First-principles data

Within r²SCAN, tetragonal Cu2AuGa in I-4m2, tetragonal is found to have a 4p orbital population per Ga atom (occupied states) of 2.7 and a gallium 4p band centre (filled states only, Fermi level at zero) of -4.19 eV.